DFT results

Calculations on Ti on In's site in ZnInGaO4 (R3m) (ordered model, charge +1, no free-carrier scattering, 1e20 defects/cm³) with PBEsol (partly with r²SCAN force constants) + T-matrix and Boltzmann transport (remark: the same calculation in r2SCAN missed its lab check on dopants that give free carriers; the defect's scattering is probably a little low; the real, disordered material conducts heat much less well) yield a mean phonon relaxation rate due to defect scattering at 3 THz of 33 ns⁻¹.

Calculations on Cr on Al's site in wurtzite AlN (P63mc) (neutral, 3 unpaired electrons, 1e20 defects/cm³) with r²SCAN + T-matrix and Boltzmann transport (remark: this method missed its lab check; leaves out scattering by the defect's spin or reorientation) yield a mean phonon relaxation rate due to defect scattering at 2 THz of 2.1 ns⁻¹, a mean phonon relaxation rate due to defect scattering at 3 THz of 19 ns⁻¹, a mean phonon relaxation rate due to defect scattering at 4 THz of 130 ns⁻¹, a mean phonon relaxation rate due to defect scattering at 6 THz of 160 ns⁻¹, a mean phonon relaxation rate due to defect scattering at 8 THz of 82 ns⁻¹ and a mean phonon relaxation rate due to defect scattering at 12 THz of 64 ns⁻¹.

With r²SCAN + T-matrix and Boltzmann transport, we obtain for Na_C in 4H-silicon carbide (P63mc, No. 186) (4H, h-site C, charge +2, 1 unpaired electron, Na relaxed away from the site like an interstitial beside a vacancy, defect density 1e20 cm⁻³, without scattering by free carriers) (remark: this method missed its lab check on dopants that give free carriers; the defect's scattering is probably a little low; leaves out scattering by the defect's spin or reorientation) a mean phonon relaxation rate due to defect scattering at 2 THz of 1.7 ns⁻¹, a mean phonon relaxation rate due to defect scattering at 3 THz of 73 ns⁻¹, a mean phonon relaxation rate due to defect scattering at 4 THz of 160 ns⁻¹, a mean phonon relaxation rate due to defect scattering at 6 THz of 140 ns⁻¹, a mean phonon relaxation rate due to defect scattering at 8 THz of 150 ns⁻¹ and a mean phonon relaxation rate due to defect scattering at 12 THz of 150 ns⁻¹.